[r2SCAN+D3(BJ)] monoclinic Ti3Se4Te2 in #12: N(E) within ~0.2 eV of E_F = 0.308 states/eV per atom